Computed values

Calculations on SnO2:Hf (P42/mnm, 3.12% of Sn sites, [Hf] = 8.6×10²⁰ cm⁻³) (periodic array of neutral dopants, at the undoped r2SCAN lattice, no spin-orbit coupling) with LAK on r2SCAN geometries (remark: the same calculation in HSE06 missed its lab check) yield a calculated change in the band gap on doping (between the host-like band edges) of 0.111 eV.
With DFT (r2SCAN), we obtain for β-Ga2O3 (C2/m) containing Ce_Ga defects at 9.5×10²⁰ cm⁻³ (2.5% of all Ga sites) (periodic array of neutral dopants, site beside 6 O, at the undoped r2SCAN lattice, no spin-orbit coupling) (remark: the same calculation in HSE06 missed its lab check; dopant states pin the Fermi level, so the carrier count is an estimate) a calculated change in the band gap on doping (between the host-like band edges) of 0.108 eV.
With TASK on r2SCAN geometries, we obtain for SnO2:Nb (P42/mnm, 3.12% of Sn sites, [Nb] = 8.6×10²⁰ cm⁻³) (periodic array of neutral dopants, at the undoped r2SCAN lattice, no spin-orbit coupling) (remark: the same calculation in HSE06 missed its lab check; dopant states pin the Fermi level, so the carrier count is an estimate) a calculated change in the band gap on doping (between the host-like band edges) of 0.104 eV.
With DFT (r2SCAN), we obtain for SiGe (F-43m) with Pb on 3.12% of the Si sites (7.3×10²⁰ cm⁻³) (ordered alloy, periodic array of neutral dopants, at the undoped r2SCAN lattice, no spin-orbit coupling) (remark: the same calculation in HSE06 missed its lab check) a calculated change in the band gap on doping (between the host-like band edges) of -0.064 eV.
With TASK on r2SCAN geometries, we obtain for 3C-SiC:P (F-43m, [P] = 1.5×10²¹ cm⁻³, 3.12% of C sites) (periodic array of neutral dopants, at the undoped r2SCAN lattice, no spin-orbit coupling) (remark: the same calculation in HSE06 missed its lab check) a calculated change in the band gap on doping (between the host-like band edges) of -0.139 eV.
Calculations on 2H-WSe2 (P63/mmc) with As on 2.08% of the Se sites (6.7×10²⁰ cm⁻³) (bulk layered crystal, periodic array of neutral dopants, at the undoped r2SCAN+rVV10 lattice, no spin-orbit coupling) with HSE06 on r2SCAN+rVV10 geometries (remark: this method missed its lab check) yield a calculated change in the band gap on doping (between the host-like band edges) of -0.091 eV.
With LAK on r2SCAN geometries, we obtain for Ti-substituted InGaZnO4 (R3m, 11.1% of the Ga sublattice, 1.4×10²¹ cm⁻³) (crystal with Ga and Zn in separate layers, periodic array of neutral dopants, at the undoped r2SCAN lattice, no spin-orbit coupling) (remark: the same calculation in HSE06 missed its lab check) a calculated change in the band gap on doping (between the host-like band edges) of 0.155 eV.
With HSE06 on r2SCAN+rVV10 geometries, we obtain for 2H-WSe2 (P63/mmc) with a substitutional Nb_W density of 6.7×10²⁰ cm⁻³ (4.17% of the W sublattice) (bulk layered crystal, periodic array of neutral dopants, at the undoped r2SCAN+rVV10 lattice, no spin-orbit coupling) (remark: this method missed its lab check) a calculated change in the band gap on doping (between the host-like band edges) of -0.072 eV.
With DFT (r2SCAN), we obtain for InP (F-43m) with Ge on 6.25% of the P sites (1.2×10²¹ cm⁻³) (periodic array of neutral dopants, at the undoped r2SCAN+rVV10 lattice, no spin-orbit coupling) (remark: the same calculation in HSE06 missed its lab check) a calculated change in the band gap on doping (between the host-like band edges) of -0.137 eV.
With DFT (r2SCAN), we obtain for tin-doped In2O3 (Ia-3) containing 4.8×10²⁰ cm⁻³ of substitutional Sn_In (1.56% of that sublattice) (periodic array of neutral dopants, site beside 6 O, at the undoped r2SCAN lattice, site symmetry -3, no spin-orbit coupling) (remark: the same calculation in HSE06 missed its lab check; another form is close in energy, and other methods may prefer it) a calculated change in the band gap on doping (between the host-like band edges) of -0.033 eV.
Calculations on β-Ga2O3 (C2/m) containing Ti_Ga defects at 9.5×10²⁰ cm⁻³ (2.5% of all Ga sites) (periodic array of neutral dopants, site beside 6 O, at the undoped r2SCAN lattice, no spin-orbit coupling) with DFT (r2SCAN) (remark: the same calculation in HSE06 missed its lab check; dopant states pin the Fermi level, so the carrier count is an estimate) yield a calculated change in the band gap on doping (between the host-like band edges) of 0.087 eV.
Calculations on Si3Ge (P-4m2) with Ga on 1.04% of the Si sites (3.8×10²⁰ cm⁻³) (ordered alloy, periodic array of neutral dopants, site beside 2 Si and 2 Ge, at the undoped r2SCAN lattice, site symmetry mm2, no spin-orbit coupling) with TASK on r2SCAN geometries (remark: the same calculation in HSE06 missed its lab check; another form is close in energy, and other methods may prefer it) yield a calculated change in the band gap on doping (between the host-like band edges) of -0.050 eV.
With TASK on r2SCAN geometries, we obtain for SiGe (F-43m) with Ga on 3.7% of the Ge sites (8.7×10²⁰ cm⁻³) (ordered alloy, periodic array of neutral dopants, at the undoped r2SCAN lattice, no spin-orbit coupling) (remark: the same calculation in HSE06 missed its lab check) a calculated change in the band gap on doping (between the host-like band edges) of -0.074 eV.
With LAK on r2SCAN geometries, we obtain for GaN:Be (P63mc, [Be] = 1.2×10²¹ cm⁻³, 2.78% of Ga sites) (periodic array of neutral dopants, at the undoped r2SCAN lattice, no spin-orbit coupling) (remark: the same calculation in HSE06 missed its lab check) a calculated change in the band gap on doping (between the host-like band edges) of 0.006 eV.
Calculations on 2H-MoSe2 (P63/mmc) with V on 12.5% of the Mo sites (2.0×10²¹ cm⁻³) (bulk layered crystal, periodic array of neutral dopants, at the undoped r2SCAN+rVV10 lattice, no spin-orbit coupling) with TASK on r2SCAN+rVV10 geometries (remark: the same calculation in HSE06 missed its lab check) yield a calculated change in the band gap on doping (between the host-like band edges) of -0.152 eV.
With DFT (r2SCAN), we obtain for InGaZnO4 (R3m) with Mg on 25% of the Zn sites (3.1×10²¹ cm⁻³) (crystal with Ga and Zn in separate layers, periodic array of neutral dopants, at the undoped r2SCAN lattice, no spin-orbit coupling) (remark: the same calculation in HSE06 missed its lab check) a calculated change in the band gap on doping (between the host-like band edges) of 0.261 eV.
Calculations on β-Ga2O3 (C2/m) containing Sn_Ga defects at 6.3×10²⁰ cm⁻³ (1.67% of all Ga sites) (periodic array of neutral dopants, site beside 6 O, at the undoped r2SCAN lattice, site symmetry m, no spin-orbit coupling) with DFT (r2SCAN) (remark: the same calculation in HSE06 missed its lab check) yield a calculated change in the band gap on doping (between the host-like band edges) of -0.044 eV.
Calculations on Ge-substituted InGaZnO4 (R3m, 25% of the In sublattice, 3.1×10²¹ cm⁻³) (crystal with Ga and Zn in separate layers, periodic array of neutral dopants, at the undoped r2SCAN lattice, no spin-orbit coupling) with LAK on r2SCAN geometries (remark: the same calculation in HSE06 missed its lab check) yield a calculated change in the band gap on doping (between the host-like band edges) of -0.369 eV.
With HSE06 on r2SCAN geometries, we obtain for substitutional Si_(1−x)B_x (Fd-3m, x = 3.12%, [B] = 1.5×10²¹ cm⁻³) (periodic array of neutral dopants, at the undoped r2SCAN lattice, no spin-orbit coupling) (remark: this method missed its lab check) a calculated change in the band gap on doping (between the host-like band edges) of -0.052 eV.
With HSE06 on r2SCAN geometries, we obtain for substitutional Ge_(1−x)Pb_x (Fd-3m, x = 3.12%, [Pb] = 1.4×10²¹ cm⁻³) (periodic array of neutral dopants, at the undoped r2SCAN lattice, no spin-orbit coupling, conduction band edge taken at L) (remark: this method missed its lab check; the band edge that is followed isn't the host's outermost in this method) a calculated change in the band gap on doping (between the host-like band edges) of -0.074 eV.
Calculations on P-substituted 2H-MoS2 (P63/mmc, 6.25% of the S sublattice, 2.3×10²¹ dopants/cm³) (bulk layered crystal, periodic array of neutral dopants, at the undoped r2SCAN+rVV10 lattice, no spin-orbit coupling) with TASK on r2SCAN+rVV10 geometries (remark: the same calculation in HSE06 missed its lab check; the band edge that is followed isn't the host's outermost in this method) yield a calculated change in the band gap on doping (between the host-like band edges) of -0.294 eV.
With TASK on r2SCAN geometries, we obtain for Ge-substituted InGaZnO4 (R3m, 11.1% of the Ga sublattice, 1.4×10²¹ cm⁻³) (crystal with Ga and Zn in separate layers, periodic array of neutral dopants, at the undoped r2SCAN lattice, no spin-orbit coupling) (remark: the same calculation in HSE06 missed its lab check) a calculated change in the band gap on doping (between the host-like band edges) of -0.126 eV.
Calculations on Ge (Fd-3m) with Ga on 0.463% of the Ge sites (2.0×10²⁰ cm⁻³) (periodic array of neutral dopants, at the undoped r2SCAN lattice, no spin-orbit coupling, conduction band edge taken at L) with TASK on r2SCAN geometries (remark: the same calculation in HSE06 missed its lab check; the band edge that is followed isn't the host's outermost in this method) yield a calculated change in the band gap on doping (between the host-like band edges) of -0.013 eV.
With LAK on r2SCAN geometries, we obtain for SiGe (F-43m) with Ga on 6.25% of the Si sites (1.5×10²¹ cm⁻³) (ordered alloy, periodic array of neutral dopants, at the undoped r2SCAN lattice, no spin-orbit coupling) (remark: the same calculation in HSE06 missed its lab check) a calculated change in the band gap on doping (between the host-like band edges) of -0.099 eV.